Simulation summary

HSE06 on r2SCAN geometries run on underdense amorphous InGaZnO4 of density 4.75 g/cm³, In atom (neighbours O at 2.02, 2.03, 2.09 and 2.11 Å; nearest metal Zn at 2.97 Å; 2.18 Å from the defect) at an O vacancy (charge +2; the missing O was bonded to 2 In and 1 Zn; nearest metals In at 2.2 Å, Zn at 2.3 Å, In at 2.4 Å, Ga at 3.2 Å and In at 3.5 Å) (remark: such values missed their lab check, which had only other elements; a learned potential made the glass; includes a lasting rearrangement of the glass) finished: indium-115 quadrupolar coupling C_Q = 343 MHz, asymmetry η_Q of the quadrupole coupling tensor = 0.55